We ran MS-B86bl on As substituting for O (site 2 of 2) in BeH2O2 (P212121) (1 in 16) (remark: doubtful: the result may have an error that comes from the set-up or the analysis) and found that its maximum spin magnetic moment on a single atom is 0.384 Bohr magnetons.

When Va_Al⁰ in NaAlSe₂ (C2/m, monoclinic) (32 atoms/cell) is calculated with HSE06, the theoretical max. energy gap near EF is 1.828 eV, the theoretical HOMO-LUMO energy gap ΔEHL is 0.829 eV, the net μ_spin per cell is 1 Bohr magnetons and the maximum spin magnetic moment on a single atom is 0.239 Bohr magnetons.

We ran PET-OMAD-S (machine-learned potential) on Y_Sc (14-fold site) in Sc₄PtCu₂Ga (R3̄m, rhombohedral) (1-in-16 replacement) and found that its substitution energy is 0.23 eV.

When ZrSb (Cmcm, orthorhombic) is calculated with HSE06, the DOS within ~0.4 eV of EF is 0.465 states/eV per atom.

When Cd substituting for Ti in geikielite (MgTiO3) (R-3) (7.14% Cd) is calculated with LDA, the net μ_spin per cell is 2 Bohr magnetons and the maximum spin magnetic moment on a single atom is 0.379 Bohr magnetons.

We ran MACE-MPA-0 (machine-learned potential) on CsKNa₂Te₂ (P3̄m1, trigonal) and found that its lowest zone-centre optic mode frequency (negative when imaginary) is 38.26 cm^-1.

We ran vdW-DF-cx on Sc₅IrNi₄ (P4/mmm, tetragonal) (remark: doubtful: it includes the strain energy of another functional's geometry) and found that its E_f is -0.64 eV per atom.

When a (110)-oriented MnFe₂CoNi₂ surface (P4/mmm, tetragonal) (5.2 Å thick) is calculated with PBEsol, the DOS within ~0.2 eV of EF is 1.056 states/eV per atom and the spin polarization around the Fermi energy is -43.22 %.

We ran HSE12s on YRu₂Zn₂C (P4/mmm, tetragonal) and found that its C33 is 242.0 GPa, its C44 is 65.84 GPa and its VRH Poisson's ratio is 0.266.

When F_O (site 7 of 8) in CaLa₃Ti₄O₁₂ (Pm, monoclinic) (1-in-24 replacement) is calculated with AM05, the DOS within ~0.4 eV of EF is 0.422 states/eV per atom.

When Al_Sn in La₂SnGe₂ (P4/mbm, tetragonal) (1-in-6 replacement) is calculated with HSE06, the DOS within ~0.4 eV of EF is 0.351 states/eV per atom.

When a (112̄0)-oriented AlB₃As₄ surface (R3m, rhombohedral) (8.7 Å thick) is calculated with r²SCAN+SOC, the electron affinity is 4.55 eV.